When In2GaSn in Fm-3m is calculated with DFT (r2SCAN), the volume-specific absorption cross-section σ_abs/V of a small sphere in H₂O (400–700 nm) is 3.0 μm²/μm³ and the volume-specific absorption cross-section σ_abs/V of a small sphere in H₂O (700–1350 nm) is 1.2 μm²/μm³.
We ran DFT (r2SCAN) on Na6O(AsO4)Br in F-43m, cubic and found that its calculated band gap is 2.60 eV.
We ran DFT (r2SCAN) on Mg2Al in P-62m, hexagonal and found that its aluminum 3p occupation number per atom is 3.3 and its Al 3p-band center vs. EF (occupied states) is -2.66 eV.
We ran DFT (r2SCAN) on LaEr3S6 in P2_1/m, monoclinic and found that its energy separation ΔE to the next valence band is 0.35 eV.